First-principles data

[HSE12] Fe2ZrSb (P6_3/mmc) (remark: not the ground state): calculated VBM–CBM gap = 0.00 eV
[HSE12s] C3H3N3S3 (P-1), under 2 GPa: calculated VBM–CBM gap = 2.84 eV